DFT results

With DFT-PBEsol, we obtain for YbRbBr3 (space group Pm-3m) (remark: doubtful) a reciprocal of the direction-averaged inverse hole effective mass of 1.263 m_0.
With PBEsol+D3(BJ)-ATM, we obtain for GeSe2 (space group I-42d) (at p = 4 GPa) a reciprocal of the direction-averaged inverse hole effective mass of 0.246 m_0.
With rev-vdW-DF2, we obtain for Bi4RuBr2 (space group I4/m) (biaxial ε∥ = +1%, (110) plane) (remark: doubtful: the cells may differ in a second way, such as a distortion that only some of them made, so their differences needn't come from the stated change) a reciprocal of the direction-averaged inverse hole effective mass of 2.434 m_0, an E_strain of 0.473 meV per atom and an average in-plane stress (tensile positive) of 0.274 GPa.
With DFT-PBEsol, we obtain for Na3InCl6 (space group R-3) (remark: doubtful) a reciprocal of the direction-averaged inverse hole effective mass of 4.734 m_0.
With DFT-PBEsol, we obtain for BiLi9Sb2 (space group Immm) (biaxial ε∥ = -1.5%, (001) plane) a reciprocal of the direction-averaged inverse hole effective mass of 0.251 m_0, an E_strain of 2.290 meV per atom and an average in-plane stress (tensile positive) of -1.445 GPa.
With DFT-r2SCAN, we obtain for NaCN (space group Cc) (at p = 0.5 GPa) (remark: doubtful) a reciprocal of the direction-averaged inverse hole effective mass of 3.118 m_0.
With DFT-r2SCAN, we obtain for ordered Sr0.8Ba0.2S (space group I4/mmm) a reciprocal of the direction-averaged inverse hole effective mass of 0.577 m_0, a Voigt–Reuss–Hill shear modulus of 32.41 GPa, a Hill-averaged Young's modulus of 80.03 GPa, an elastic stiffness constant C11 of 91.01 GPa and an elastic stiffness constant C12 of 41.32 GPa.
With BLYP, we obtain for Pb5S2Se2Te (space group C2/m) a reciprocal of the direction-averaged inverse hole effective mass of 0.124 m_0.